Simulation summary

Within r2SCAN, platinum replacing gallium in ordered Ga0.125Al0.875N [Cm] (alloy with an ordered atomic arrangement) is found to have a distance from the Pt atom to its nearest neighbour, N (charge +3) of 1.94 Å, a displacement of the Pt atom from the lattice site (charge +3) of 0.13 Å, a distance from the Pt atom to its nearest neighbour, N (charge +2) of 1.99 Å, a displacement of the Pt atom from the lattice site (charge +2) of 0.16 Å, a distance from the Pt atom to its nearest neighbour, N (charge +1) of 2.04 Å and a displacement of the Pt atom from the lattice site (charge +1) of 0.10 Å.
Within r2SCAN+rVV10, the etch step (*GeH)(*Si)2Si(OH) + HCl(g) → (*Si)2SiCl(OH) + *GeH2 (HCl breaking the Si-Ge dimer bond) on Si0.5Ge0.5(100) terminated by Si(OH)–Ge(H) dimers, on alternate sides of the row (before the step the site Si has bonds of 1.66 (to O), 2.35 and 2.37 (to Si) and 2.47 Å (to Ge), 1.22 nm² slab cell) (remark: not checked against measurements; one random arrangement of the alloy) is found to have an adsorption energy before reaction (negative if bound) of -0.47 eV and a reaction energy (from the separated reactants to the product) of -1.12 eV.
Indium diffusion via vacancies in ZrC [Fm-3m] (on the C sublattice, in a pair with one C vacancy) was studied in r2SCAN (remark: this method missed its lab check), where its activation energy of diffusion at a fixed vacancy concentration equals 3.31 eV.
An O atom (bonded to 2 In and 2 Zn; 3.10 Å from the defect) at an O vacancy (charge 0; the missing O was bonded to 2 In and 2 Zn; nearest metals In at 1.7 Å, Zn at 2.1 Å, Zn at 2.4 Å, In at 2.6 Å and Zn at 3.2 Å) in amorphous ternary oxide containing indium and zinc in a mole ratio of 1 to 2 was studied in r2SCAN (remark: such values missed their lab check; a learned potential made the glass; it may ionize in a larger cell), where its quadrupole coupling C_Q of ¹⁷O equals 1.93 MHz and its field-gradient asymmetry η equals 0.43.
Within HSE06 on r2SCAN geometries, Ru on Si's site at the perfect screw dislocation in Si [Fd-3m] (Burgers vector 1/2⟨110⟩, line along ⟨110⟩, core structure: glide set, reconstructed with a double period, one defect per 15.4 Å of line) (remark: the same calculation in r2SCAN missed its lab check) is found to have a binding energy to the dislocation (positive if they attract, charge 0) of 0.31 eV.
An In atom (neighbours O at 2.11, 2.21, 2.22 and 2.23 Å; H at 1.80 Å; nearest metal In at 3.29 Å; 1.8 Å from the defect) at interstitial H (charge -1; as H on metal; nearest metals In at 1.8 Å, In at 3.1 Å, In at 3.4 Å, In at 3.5 Å and In at 3.5 Å) in amorphous indium gallium zinc oxide with an atomic ratio of In:Ga:Zn = 4:1:1 was studied in HSE06 ΔSCF on r2SCAN geometries (remark: not checked against measurements; a learned potential made the glass; usually not the lowest form at this charge; without the cell's charged background, about 0.2 eV higher per unit of positive charge), where its core-level In 3d binding-energy shift (relative to its element's mean in the defect-free film) equals -0.31 eV.
Within r2SCAN, W on In's site next to a vacancy of Zn in InGaZnO4 [P2/m] (with its cations ordered, on the In site with 6 O neighbours at a mean 2.19 Å, net spin 0 μB at charge +1 and 1 μB at charge 0) (remark: one charge would lose its carrier to a band; such values missed their lab check) is found to have a relaxation energy (charge +1, from the geometry of charge 0) of 0.79 eV, a Huang Rhys factor (charge +1, from the geometry of charge 0) of 18, an effective phonon energy (charge +1, along the +1/0 configuration coordinate) of 38 meV, an effective phonon energy (charge 0, along the +1/0 configuration coordinate) of 37 meV and an emission width at 0 K (hole capture at charge 0) of 0.45 eV.
the decomposition step of surface-bound cyclic CH2CH2CH2CH2CH2 to cyclic CH2CH2CH2CH2CH plus adsorbed H on Ir(100) was studied in RPBE//rev-vdW-DF2 (remark: the reactant is unbound in this method, so this means little), where its activation barrier from the adsorbed reactant equals 0.53 eV.
*CH3CH2I → *CH2CH2I + *H on CO*-precovered Ru(0001), 9.8 CO* nm⁻² (A = 1.02 nm²) was studied in harmonic transition-state theory on RPBE//rev-vdW-DF2 (remark: an adsorbed state may be short-lived; only an estimate, as no saddle converged; further bonds break past the saddle), where its log10 of the backward rate constant in s⁻¹ (300 °C, per site at unit coverages) equals 10.1.
GaAlAs2 (P-4m2) with Se on 1.56% of the As sites (3.4×10²⁰ cm⁻³) (ordered alloy, periodic array of neutral dopants, at the undoped r2SCAN lattice, no spin-orbit coupling) was studied in r2SCAN (remark: not checked against measurements; the sampled k-points may miss some valleys), where its Fermi level above the conduction band edge equals 0.352 eV.
Within HSE06, Ir on Zn's site in Zn4SeS3 [P-43m] (an ordered alloy) (remark: a charge may not be stable) is found to have a highest stable charge of 2 e and a lowest stable charge of -2 e.
Within r2SCAN, a free-standing 0.42 nm thick (110) film of AuAl2 [Fm-3m] (2 atomic layers) is found to have a relaxed interlayer spacing (layers 1 and 2 from the top) of 2.047 Å.
Potassium replacing aluminum in ordered In0.75Al0.25As [P-43m] (ordered alloy, at the chemical-potential limit that minimizes the defect formation energy, μ_K = -1.23 eV and μ_Al = -1.1 eV referenced to the elements) was studied in r2SCAN+rVV10 with HSE06 band edges + a polaron self-interaction correction (remark: not converged with the cell's size; not checked against measurements), where its formation energy with Fermi level at valence band top (charge -1) equals 3.48 eV and its formation energy with Fermi level in mid gap equals 2.96 eV.
Erbium replacing bismuth in α-Bi2Te3 (Δμi = 0 for all elements, relative to the elemental phases) was studied in r2SCAN+rVV10 with HSE06 band edges (remark: the guest's 4f shell is frozen; not checked against measurements), where its formation energy with Fermi level in mid gap equals -3.19 eV and its most stable charge with Fermi level in mid gap equals 0.00 e.
Within r2SCAN, aluminum replacing silicon in ZrSiO4 [I4_1/amd] (spin state with total moment 1 μB for defect charge 0 and 0 μB for defect charge -1) (remark: the same atoms are lower as another defect; this method missed its lab check) is found to have a transition level above valence band (0/-1) of 0.11 eV and a transition level below conduction band (0/-1) of 5.13 eV.
Within LAK on r2SCAN geometries, an O atom (neighbours Zn at 1.96 Å (which has 3 O), Zn at 2.05 Å (4 O), In at 2.19 Å (5 O), In at 2.26 Å (5 O); 2.94 Å from the defect) at an O vacancy holding one H (charge 0; as H on metal; the missing O was bonded to 1 Ga and 3 Zn; nearest metals Zn at 1.5 Å, Zn at 1.9 Å, Zn at 2.3 Å, Ga at 2.5 Å and In at 3.6 Å) in amorphous indium gallium zinc oxide with an atomic ratio of In:Ga:Zn = 1:3:6 (remark: a learned potential made the glass; it may ionize in a larger cell; this form is never the stable one in HSE06) is found to have a net s spin on the atom (in its PAW sphere) of 0.005 electrons and a net p spin on the atom (in its PAW sphere) of 0.040 electrons.
Within r2SCAN with semicore states, a Ga atom (bonded to 4 O at 1.82 to 1.90 Å) in amorphous indium gallium zinc oxide with an atomic ratio of In:Ga:Zn = 2:1:3 (non-defective cell, melt-quench realization 4) (remark: such values missed their lab check; a learned potential made the glass; the sign means little, as η is near 1) is found to have a quadrupole coupling C_Q of ⁷¹Ga of -15.2 MHz.
Nd-substituted polar orthorhombic ZrO2 with Nd on 6.25% of cation sites and 1.56% of the O sites vacant to compensate it (coherently strained (111) film, -2% biaxial, disorder represented by one Zr30Nd2O63 quasirandom cell, single ferroelectric domain, 1-axis long, 3-axis parallel to the fluorite-referenced polarization) was studied in r2SCAN+rVV10 (remark: not checked against measurements), where its elastic constant C11 equals 384 GPa, its elastic constant C22 equals 382 GPa, its elastic constant C33 equals 377 GPa, its elastic constant C23 equals 133 GPa, its elastic constant C13 equals 133 GPa and its elastic constant C12 equals 164 GPa.
Within r2SCAN, a Ga atom (bonded to 5 O; to 4 O without the defect; 2.48 Å from the defect) at interstitial H (charge -1; as a hydroxyl; nearest metals Ga at 2.5 Å, Ga at 2.6 Å, Ga at 2.8 Å, Ga at 3.0 Å and Ga at 3.2 Å) in amorphous ternary oxide containing indium and gallium in a mole ratio of 1 to 5 (remark: not checked against measurements; a learned potential made the glass; metals trap two of the electrons, and in HSE06 such forms are almost never as stable as charge +1; includes a lasting rearrangement of the glass; without the cell's charged background, about 0.2 eV higher per unit of positive charge; with the core hole its sign may differ) is found to have an initial-state Ga 1s binding-energy shift (relative to its element's mean in the defect-free film) of 0.29 eV and an initial-state Ga 1s binding-energy shift (relative to the same atom without the defect) of -0.14 eV.
An O atom (bonded to 4 Hf at 2.00 to 2.37 Å; 2.2 Å from the defect's centre; 2.2 Å into the amorphous HfO2 from the interface) at an O vacancy (charge 0; 0.5 Å into the amorphous HfO2 from the interface) in a stack of amorphous HfO2 on amorphous Al2O3 was studied in HSE06 ΔSCF (remark: atoms' shifts narrowly missed their lab check; one small model of the interface), where its core-level O 1s binding-energy shift (relative to the same atom without the defect) equals 0.42 eV.
Within harmonic transition-state theory on optB88-vdW//rev-vdW-DF2, the reaction Ru(acac)3* → Ru(CH3C(O)CC(CH3)O)(acac)2* + H* on Al-terminated RuAl(100) precovered with 11.2 H per nm² (1.61 nm² cell, acac: acetylacetonate) (remark: the same calculation in rev-vdW-DF2 missed its lab check on clean surfaces' barriers; the barrier may be far too high, as the path may not begin at the reactant's lowest pose; any barrier to entering the layer is left out; may be too fast, as any rise to the separated fragments isn't counted) is found to have a log10 of the reaction probability per collision from the gas (300 °C, if the layer doesn't block it) of 0.0.
the reaction Si(OH)3-OH + F⁻ (Si–O cleavage, aq) (2 added explicit waters, c(etchant) = 1 mol/L, along the associative path) was studied in B3LYP-D4/C-PCM (remark: this method missed its lab check), where its Gibbs energy rise at 25 °C (between the two points that set ωB97M-V's barrier) equals 74.7 kJ/mol.
H_i near the interface of Al0.25Ga0.75As grown pseudomorphically on GaAs(001) (interface 1, 0.1 Å into the GaAs, charge-dependent bonding: 1 As + 1 Ga (q = +1), 1 Ga (q = -1)) was studied in HSE06 (remark: one site in one model; this method missed its lab check), where its isotropic As-75 hyperfine coupling of the atom with the most spin (charge state 0) equals 316.0 MHz.
Within DD-r2SCAN, a defect pair of zirconium replacing gallium and a vacant gallium site in monoclinic Ga2O3 (4-fold O-coordinated Ga site (mean distance 1.84 Å) and 4-fold O-coordinated Ga site (mean distance 1.84 Å), total magnetic moment 2 μB for q = +2 and 1 μB for q = +1) (remark: the same atoms are lower as another defect; one charge is never the lowest (negative U); the pair isn't bound at some charges; one vibration describes it poorly; such values missed their lab check) is found to have a Huang Rhys factor (charge +2, from the geometry of charge +1) of 68, an effective phonon energy (charge +2, along the +2/+1 configuration coordinate) of 21 meV, a Huang Rhys factor (charge +1, from the geometry of charge +2) of 80, an effective phonon energy (charge +1, along the +2/+1 configuration coordinate) of 31 meV and an emission width at 0 K (electron capture at charge +2) of 0.51 eV.